Simulation summary

HSE06+D3(BJ) gives Bi3SbS2Te3Se (Cm) (remark: doubtful: it includes the strain energy of another functional's geometry) a mixing energy relative to Bi3SbS2Te4 and Bi3SbS2Se4 in the Cm structure of 7.744 meV per atom.